According to r2SCAN+rVV10, C12H12NaO12Sm (C2221) has a nearest neighbours (H–O) of 0.97 Å, a nearest neighbours (H–C) of 1.08 Å, a nearest neighbours (C–O) of 1.25 Å, a nearest neighbours (C–C) of 1.38 Å, a nearest neighbours (Na–O) of 2.31 Å and a nearest neighbours (Sm–O) of 2.33 Å. At the DFT (r2SCAN) level, Ho3Mn3Ga2Si (P-62m) shows a resistivity times mean free path along worst axis of 130 ×10⁻¹⁶ Ω m².